Calculated properties

Within r2SCAN+rVV10, CdInF3 [No. 12] is found to have an EFG Vzz (Cd) of 2.18 ×10²¹ V/m², an asymmetry parameter η of the Cd EFG tensor of 0.41, an EFG Vzz (In) of -8.02 ×10²¹ V/m², an asymmetry parameter η of the In EFG tensor of 0.61, a magnitude of the In quadrupole coupling constant of 150 MHz and a highest zero-field quadrupole resonance frequency of the In nuclei of 24.2 MHz.
NiRuP6 [C2/m] was studied in r²SCAN, where its EFG Vzz (Ni) equals -3.07 ×10²¹ V/m², its asymmetry parameter η of the Ni EFG tensor equals 0.24, its magnitude of the Ni quadrupole coupling constant equals 12.0 MHz, its highest zero-field quadrupole resonance frequency of the Ni nuclei equals 6.08 MHz, its EFG Vzz (Ru) equals -1.09 ×10²¹ V/m² and its asymmetry parameter η of the Ru EFG tensor equals 0.09.
Within r²SCAN, Y3MgZn4 [No. 166] is found to have an EFG Vzz (Mg) of 0.79 ×10²¹ V/m², an asymmetry parameter η of the Mg EFG tensor of 0.00, a magnitude of the Mg quadrupole coupling constant of 3.79 MHz and a highest zero-field quadrupole resonance frequency of the Mg nuclei of 1.14 MHz.
Within r2SCAN+U, K3PuCl6 [No. 148] is found to have an EFG Vzz (K) of -0.65 ×10²¹ V/m², an asymmetry parameter η of the K EFG tensor of 0.14, a magnitude of the K quadrupole coupling constant of 0.941 MHz and a highest zero-field quadrupole resonance frequency of the K nuclei of 0.472 MHz.